DFT results

transition-state theory on optB88-vdW//r²SCAN+rVV10 run on bare Cu(111), reaction Ru(tmm)(CO)3 → Ru(CO)3* + tmm* (Ru(tmm)(CO)3 = tricarbonyl(trimethylenemethane)ruthenium) at a full inhibitor layer of p-toluidine (bound by toluidine → C7H8N* + ½ H2; 4.0 per nm²), 1.48 nm² cell, gas at 10 Pa (remark: not checked against measurements; a surface atom is drawn up, over an unknown barrier; from a constrained structure, not a true saddle; its electronic state is in doubt; with estimated vibrations) finished: log10 of the first-order rate constant for reaction of the adsorbed species, in s⁻¹, at 250 °C = -21.3
transition-state theory on optB88-vdW//r²SCAN+rVV10 run on amorphous HfO2 surface with an OH density of 6.7 nm⁻², reaction O-H* + HfCp(NMe2)3 → O-Hf(C5H5)(NMe2)2* + HNMe2 (HfCp(NMe2)3 = (cyclopentadienyl)tris(dimethylamido)hafnium) at a full inhibitor layer of 1,2,4-triazole (bound by triazole + OH* → C2H2N3* + H2O; 4.2 per nm²), at a gas pressure of 10 Pa, in a 1.19 nm² simulation cell (remark: not checked against measurements; a surface atom is drawn up, over an unknown barrier; from a constrained structure, not a true saddle; one patch of a glass that a learned potential made; with estimated vibrations) finished: log10 of the first-order rate constant for reaction of the adsorbed species, in s⁻¹, at 250 °C = -10.1
transition-state theory on optB88-vdW//r²SCAN+rVV10 run on amorphous SiO2 with 4.1 OH per nm², reaction O-H* + Ir(MeCp)(chd) → O-Ir(MeCp)(chd·H)* (Ir(MeCp)(chd) = (1,3-cyclohexadiene)(methylcyclopentadienyl)iridium), 1.45 nm² cell, gas at 10 Pa (remark: r2SCAN+rVV10 missed its lab check on sticking probabilities; one patch of a glass that a learned potential made; the saddle may be that of another motion; the slab has a lower form; with estimated vibrations) finished: log10 of the first-order rate constant for reaction of the adsorbed species, in s⁻¹, at 250 °C = 4.9
transition-state theory on optB88-vdW//r²SCAN+rVV10 run on clean TiN(100) surface, reaction RuCpEt(CO)2 → RuC9H10O2* (in which its C bonds to the surface's N; RuCpEt(CO)2 = dicarbonyl(cyclopentadienyl)(ethyl)ruthenium), at a gas pressure of 10 Pa, in a 1.16 nm² simulation cell (remark: r2SCAN+rVV10 missed its lab check on sticking probabilities; the saddle may be that of another motion) finished: log10 of the first-order rate constant for reaction of the adsorbed species, in s⁻¹, at 250 °C = 4.5
transition-state theory on optB88-vdW//r²SCAN+rVV10 run on clean tungsten (110) surface, reaction [C6H6N]* + MoCp2H2 → H* + [C6H6N]MoH(C5H5)2* (MoCp2H2 = bis(cyclopentadienyl)dihydridomolybdenum) at a full inhibitor layer of aniline (bound by aniline → C6H6N* + ½ H2; 2.7 per nm²), at a gas pressure of 10 Pa, in a 1.48 nm² simulation cell (remark: not checked against measurements; from a constrained structure, not a true saddle; the true top may be higher; with estimated vibrations) finished: log10 of the first-order rate constant for reaction of the adsorbed species, in s⁻¹, at 250 °C = -2.6
transition-state theory on rev-vdW-DF2//r²SCAN+rVV10 run on amorphous Al2O3 surface with an OH density of 7.2 nm⁻², reaction O-H* + GaCl3 → O-GaCl2* + HCl, at a gas pressure of 10 Pa, in a 1.11 nm² simulation cell (remark: this method missed its lab check on sticking probabilities; includes a surface proton's move; one patch of a glass that a learned potential made; other bonds change too; the saddle covers only part of the step; the slab has a lower form) finished: log10 of the first-order rate constant for reaction of the adsorbed species, in s⁻¹, at 250 °C = 1.0
transition-state theory on HSE06-D3(BJ)//r²SCAN+rVV10 run on amorphous Si3N4 with 4.3×10¹⁴ cm⁻² NH2 and 4.3×10¹⁴ cm⁻² NH, reaction N-[C6H12BO2]* + HfCl4 → N-HfCl3* + [C6H12BO2]Cl at a full inhibitor layer of pinacolborane (bound by HBpin + H* → BC6H12O2* + H2; 1.7 per nm²), less one molecule per cell,, at a gas pressure of 10 Pa, in a 1.16 nm² simulation cell (remark: not checked against measurements; its edge-sharing tetrahedra may be unusually reactive; one patch of a glass that a learned potential made; the slab has a lower form; with estimated vibrations) finished: log10 of the first-order rate constant for reaction of the adsorbed species, in s⁻¹, at 250 °C = -10.2
transition-state theory on rev-vdW-DF2//r²SCAN+rVV10 run on clean ruthenium (0001) surface, reaction [C2F3O2]* + HfCl4 → Cl* + [C2F3O2]HfCl3* at a full inhibitor layer of CF3COOH (bound by CF3COOH → C2O2F3* + ½ H2; 6.3 per nm²), at a gas pressure of 10 Pa, in a 1.57 nm² simulation cell (remark: not checked against measurements; from a constrained structure, not a true saddle; the top may be a constrained point on the way into the layer; with estimated vibrations) finished: log10 of the first-order rate constant for reaction of the adsorbed species, in s⁻¹, at 250 °C = -10.7, log kb (base 10, backward reaction, s⁻¹) at 250 °C = -9.9, log10 of the reactive sticking coefficient at 250 °C = -25.7
transition-state theory on ωB97M-V//r²SCAN+rVV10 run on Si0.5Ge0.5(100), with OH on each dimer's Si and H on its Ge, on alternate sides of the row, reaction Ge-H* + Hf(NMe2)4 → Ge-Hf(NMe2)3* + HNMe2 (Hf(NMe2)4 = tetrakis(dimethylamido)hafnium), 1.22 nm² cell, gas at 10 Pa (remark: r2SCAN+rVV10 missed its lab check on sticking probabilities; one random arrangement of the alloy; with estimated vibrations) finished: log10 of the first-order rate constant for reaction of the adsorbed species, in s⁻¹, at 250 °C = 4.6
transition-state theory on HSE06-D3(BJ)//r²SCAN+rVV10 run on OH-covered wurtzite CoO(0001) (5.7 bridging OH/nm²) as a model for the native oxide on Co, reaction O-H* + Hf(NMe2)4 → O-Hf(NMe2)3* + HNMe2 (Hf(NMe2)4 = tetrakis(dimethylamido)hafnium) at a full inhibitor layer of 3-hexyne (bound by hexyne + H* → C6H11*; 2.8 per nm²), at a gas pressure of 10 Pa, in a 1.40 nm² simulation cell (remark: not checked against measurements; from a constrained structure, not a true saddle; with estimated vibrations) finished: log10 of the first-order rate constant for reaction of the adsorbed species, in s⁻¹, at 250 °C = -32.0